| compound | space group | method | energy separation between the two highest valence bands [eV] |
|---|---|---|---|
| C14H15FN2O2S | P-1 | r2SCAN+rVV10 | 0.06 |